Calculated properties

Crystal & Symmetry & Case & Method & Remark & Result \\
\hline
HfSiO4 & I41/amd & Ag substituting for Hf, 1 in 6 & r2SCAN & doubtful: the moment doesn't fit the electron count, so bands are partly filled on this k-mesh & net spin magnetization integrated over the cell 1.22 μ_B; maximum site-projected spin moment 0.161 μ_B \\
Y3CuGeS7 & #173 & Cl-on-S substitution (ClS) (site 2 of 3), 1 in 28 & PBEsol & - & energy of substitution 0.59 eV \\
Ca4Ag2InGa & R-3m & Si substituting for Ga, 1 in 4 & r2SCAN & - & lattice constant a 5.251 angstrom; cell length c 25.73 angstrom; average nearest-neighbor distance at the 8-coordinate dopant site 3.121 angstrom; atomic volume change ΔΩ/Ω0 -0.418 % \\
Ti3Fe2Pd & - & (110)-cut slab, about 8 Å thick (on the ordered crystal's own axes), with Ru for the outermost Fe & MGGAC & - & density of states N(E) averaged over approximately EF ± 0.2 eV 0.763 states/eV per atom \\
La4Cu3Bi8 & #115 & neutral missing Cu atom (VCu) (site 1 of 3), 30-atom cell & PBEsol & - & density of states N(E) averaged over approximately EF ± 0.4 eV 0.456 states/eV per atom \\
Mg2Zn3Se4Te & #8 & - & PBEsol & - & electron band mass 0.11 m₀ \\
Rb2AgVSe4 & #70 & (100) surface plane, 4.4 Å film & r2SCAN+rVV10 & doubtful: it includes the strain energy of another functional's geometry & surface energy per unit area 0.76 J m⁻² \\
Nb4Mo & I4/m & - & HISS & - & calculated bandgap energy 0.00 eV \\
La2YSc & #160 & - & PBEsol & - & density of states N(E) averaged over approximately EF ± 0.2 eV 1.432 states/eV per atom; average vF 2.304 10⁵ m/s; GH 20.84 GPa; Young's modulus (Voigt–Reuss–Hill average) 52.42 GPa; C11 66.26 GPa; C12 24.25 GPa \\
AgBSe2 & I-42d & (110) surface, 4.0 Å film & r2SCAN+D3(BJ)-ATM & - & calculated Eg (direct) 2.614 eV \\
Bi2Se2Te & #71 & (100) surface plane, 10.6 Å film & optB88-vdW & - & E_vac − E_VBM 5.15 eV \\
LiNbO3-type MgTiO3 & - & (11-20) surface plane, 5.1 Å film & HSE06 & - & CBM depth below vacuum 2.63 eV \\
ZrPtSe2Te2 & #8 & isolated sheet, 2 layers & r2SCAN & - & calculated Eg (direct) 0.530 eV \\
Pb8S5SeTe2 & P2/m & neutral S vacancy (site 3 of 3), 32-atom cell, from the pure elements & LDA & doubtful: it includes the strain energy of another functional's geometry & defect formation energy 2.74 eV \\
Ca2RuSi2 & #12 & (010) surface plane, 8.5 Å film & PBEsol & - & density of states N(E) averaged over approximately EF ± 0.2 eV 0.497 states/eV per atom \\
ordered In0.25Ga0.75P & #221 & - & optB88-vdW & - & E_f 0.02 eV per atom \\
Y8CN3 & #166 & neutral Y self-interstitial (Y_i), 48-atom cell, from the pure elements & TM & doubtful: it includes the strain energy of another functional's geometry & defect formation energy 3.99 eV \\
Ag3CuCo2Sn2 & #166 & neutral missing Co atom (VCo), 32-atom cell & vdW-DF-C09 & - & density of states N(E) averaged over approximately EF ± 0.4 eV 0.625 states/eV per atom; spin polarisation near the Fermi level -8.01 %; maximum site-projected spin moment 0.194 μ_B \\
Cd2Zn5S5Te2 & #160 & Cl-on-S substitution (ClS) (site 1 of 5), 1 in 15 & PBEsol & doubtful & net spin magnetization integrated over the cell 0.331 μ_B; maximum site-projected spin moment 0.020 μ_B \\
Fe2CoNi5 & #55 & neutral missing Ni atom (VNi) (site 2 of 3), 32-atom cell & r2SCAN & - & mean outward NN displacement Δr around the defect -0.022 angstrom; maximum host-atom displacement 0.068 angstrom \\
gamma-CuMoO4 & - & N-on-O substitution (NO) (site 6 of 12), 1 in 24 & SOGGA & - & net spin magnetization integrated over the cell 3 μ_B; maximum site-projected spin moment 0.567 μ_B \\
HfPdCu & #107 & (110) surface plane, 7.1 Å film & BEEF-vdW & doubtful: it includes the strain energy of another functional's geometry & surface energy per unit area 1.62 J m⁻² \\
keithconnite (Pd20Te7) & - & N-on-Te substitution (NTe) (12-fold site), 1 in 7 & r2SCAN & doubtful & energy of substitution 4.18 eV \\
Hf2TaNbC4 & R-3m & neutral Hf vacancy, 32-atom cell, from the pure elements & optB88-vdW & doubtful: it includes the strain energy of another functional's geometry & defect formation energy 6.59 eV \\